Formula, Symmetry, System, Theory, Remark, Substitution energy [eV]
Zn3NiZr4, #123, "Cu at the Zn position (site 2 of 2), 1 in every 12 substituted", hybrid DFT (HSE06), "doubtful: the cells may differ in a second way, such as a distortion that only some of them made, so their differences needn't come from the stated change", 0.09
In4Te2SeS, #160, "Sn at the In position (site 1 of 4), 1 in every 16 substituted", PBEsol+D3(BJ), doubtful: it includes the strain energy of another functional's geometry, 0.82